First-principles data

Ge3Si (space group C2/m), neutral silicon vacancy, 32-atom supercell at +1% (11-20) epitaxial strain; LDA; avg. 1NN radial relaxation around the defect (+ outward, − inward): -0.165 Å; greatest distance moved by any host atom: 0.450 Å
Ti2SiGe (space group P21/m), neutral titanium vacancy (site 4 of 4), 32-atom supercell, referenced to the pure elements; r²SCAN (remark: doubtful: it includes the strain energy of another functional's geometry); defect formation energy: 2.47 eV